First-principles data

Within HSE06+D3, C5H3ClN2O2 (space group P1) (at 4 gigapascals) is found to have a calculated VBM–CBM gap of 3.4 eV.
Within DFT (r2SCAN), CaHgAs (space group P63/mmc) is found to have a calculated VBM–CBM gap of 0.0 eV.
Within hybrid DFT (HSE06), Cd2Sn2Se3Te (space group P4mm) is found to have a calculated VBM–CBM gap of 0.0 eV.
MoNi3 (space group R-3m) was studied in DFT (PBEsol), where its calculated VBM–CBM gap equals 0.0 eV.
Within PBE0-1/3, Li12As2BiP (space group Imm2) (under uniaxial strain of -3.6% in the [010] direction) is found to have a calculated VBM–CBM gap of 1.9 eV.
Within WC, ZrPt6Ag (space group P4/mmm) (+2.4% biaxial strain in the (001) plane) is found to have a calculated VBM–CBM gap of 0.0 eV.
Within WC, ScSnBr5 (space group Immm) is found to have a calculated VBM–CBM gap of 1.7 eV.
ordered Nb0.75Ta0.25Mo (space group P4/mmm) was studied in r2SCAN+SOC, where its calculated VBM–CBM gap equals 0.0 eV.
Within r2SCAN+D3(BJ), C12H8AuN5O3 (space group C2) (-1.5% biaxial strain parallel to (001)) is found to have a calculated VBM–CBM gap of 1.4 eV.
Within DFT (r2SCAN), Nb2PtPd3 (space group Pmm2) ((100) biaxial strain, ε∥ = +1.5%, ε⊥ = 0) is found to have a calculated VBM–CBM gap of 0.0 eV.
Within MGGAC, Ca2MnSe3 (space group Cmcm) (FM) is found to have a calculated VBM–CBM gap of 1.8 eV.
ordered In0.4Ga0.6P0.8Sb0.2 (space group Cm) was studied in LAK, where its calculated VBM–CBM gap equals 1.4 eV.
Within DFT (PBEsol), In2GaPBi2 (space group I-4m2) (+2.4% shear, axes [001] and [110]) is found to have a calculated VBM–CBM gap of 0.0 eV.
Within hybrid DFT (HSE06), CsMg4SbAs2 (space group P4/mmm) (+1% biaxial strain in the (100) plane) is found to have a calculated VBM–CBM gap of 1.6 eV.
Within DFT (PBEsol), Cr2Pt3Cu (space group P4/mmm) is found to have a calculated VBM–CBM gap of 0.0 eV.
TaSi7C8 (space group P3m1) was studied in DFT-LDA, where its calculated VBM–CBM gap equals 0.0 eV.